We ran HSE on a Sb dopant on a Sn site in tetragonal SnO and found that its distance from the Sb atom to its nearest neighbour, O (charge +1) is 2.08 Å and its displacement of the Sb atom from the lattice site (charge +1) is 0.13 Å.
When a Sb dopant on a Ti site in rutile TiO$_2$ (P4$_2$/mnm) is calculated with DD-RSH-CAM, the distance from the Sb atom to its nearest neighbour, O (charge +1) is 1.96 Å, the displacement of the Sb atom from the lattice site (charge +1) is 0.00 Å, the distance from the Sb atom to its nearest neighbour, O (charge 0) is 1.95 Å and the displacement of the Sb atom from the lattice site (charge 0) is 0.03 Å.
When Sb on Be's site in wurtzite BeO (P63mc) is calculated with DD-RSH-CAM, the distance from the Sb atom to its nearest neighbour, O (charge +3) is 1.85 Å, the displacement of the Sb atom from the lattice site (charge +3) is 0.22 Å, the distance from the Sb atom to its nearest neighbour, O (charge +2) is 1.93 Å, the displacement of the Sb atom from the lattice site (charge +2) is 0.05 Å, the distance from the Sb atom to its nearest neighbour, O (charge +1) is 2.01 Å and the displacement of the Sb atom from the lattice site (charge +1) is 0.05 Å.
When a Sb dopant on an Y site in cubic Y$_2$O$_3$ (8a site, CN = 6 (O), d$_{avg}$ = 2.28 Å) is calculated with HSE, the distance from the Sb atom to its nearest neighbour, O (charge +2) is 2.02 Å, the displacement of the Sb atom from the lattice site (charge +2) is 0.00 Å, the distance from the Sb atom to its nearest neighbour, O (charge 0) is 2.12 Å, the displacement of the Sb atom from the lattice site (charge 0) is 0.07 Å, the distance from the Sb atom to its nearest neighbour, O (charge -2) is 2.25 Å and the displacement of the Sb atom from the lattice site (charge -2) is 0.83 Å.
We ran HSE on a Sb dopant on a Li site in ferroelectric LiTaO$_3$ (remark: this charge state isn't settled) and found that its distance from the Sb atom to its nearest neighbour, O (charge +4) is 1.95 Å, its displacement of the Sb atom from the lattice site (charge +4) is 0.17 Å, its distance from the Sb atom to its nearest neighbour, O (charge +2) is 2.21 Å and its displacement of the Sb atom from the lattice site (charge +2) is 0.11 Å.
When a Sb dopant on a Ge site in rutile GeO$_2$ is calculated with HSE, the distance from the Sb atom to its nearest neighbour, O (charge +1) is 1.95 Å and the displacement of the Sb atom from the lattice site (charge +1) is 0.00 Å.